Computed values

When Sb diffusion via vacancies in Al3Ni2 (space group P-3m1) (starting from Sb_Ni + V_Ni, lowest-energy pair with Sb moved to the Al site) is calculated with r²SCAN, the magnetic moment of the antimony atom in the minimum-energy configuration is 0 μ_B, the ground-state relaxation volume is 11.6 Å^3, the closest Sb-Ni contact in the lowest-energy structure is 2.65 angstrom and the closest Sb-Al contact in the lowest-energy structure is 2.75 angstrom.